DFT results

With HSE06@PBE, we obtain for Ga3PAs2 (Imm2) (-1.5% uniaxial strain along [001]) a theoretical energy gap of 1.34 eV.
Calculations on rhombohedral Li2SbNbO6 (R3, rhombohedral) with PBE+U yield a theoretical energy gap of 2.71 eV.
Calculations on trigonal GaInNSb (P3m1, trigonal) with PBE+D3 yield a theoretical energy gap of 0.00 eV.
Calculations on B6P5N (Cm) with r2SCAN meta-GGA yield a theoretical energy gap of 1.45 eV.
Calculations on tetragonal CuI2 (P4_2/nmc, tetragonal) with HSE06 hybrid DFT yield a theoretical energy gap of 0.00 eV.
With r2SCAN meta-GGA, we obtain for Cs2TiF6 (P-3m1) a theoretical energy gap of 5.51 eV.
With DFT (PBE), we obtain for trigonal BiSbTe (P3m1, trigonal) a theoretical energy gap of 0.00 eV.
Calculations on LuNbO4 (P-4m2) with DFT (PBEsol) yield a theoretical energy gap of 1.36 eV.
Calculations on trigonal Sn3S5Se (P3m1, trigonal) ((0001) in-plane biaxial strain of -2.25%) with HSE06@PBE yield a theoretical energy gap of 1.23 eV.
With PBEsol0, we obtain for monoclinic TiSiO4 (P2, monoclinic) a theoretical energy gap of 6.28 eV.
With DFT-LDA, we obtain for tetragonal InAsAl2N4 (P-42m, tetragonal) a theoretical energy gap of 0.00 eV.
With HSE06@PBE, we obtain for monoclinic ordered Na0.25Li1.75O (Cm, monoclinic) ((010) in-plane biaxial strain of +1%) a theoretical energy gap of 5.89 eV.